Computed values

[LAK on r2SCAN geometries] melt-quenched amorphous InGaZnO4 (quench rate 3 K/ps), O atom (bonded to 1 In, 1 Ga and 2 Zn; 2.82 Å from the defect) at an O vacancy (charge 0; the missing O was bonded to 2 Ga and 1 Zn; nearest metals Ga at 1.4 Å, Zn at 1.4 Å, Ga at 2.1 Å, Zn at 3.5 Å and Zn at 3.6 Å) (remark: such values missed their lab check; a learned potential made the glass; the sign means little, as η is near 1): C_Q(¹⁷O) = 1.74 MHz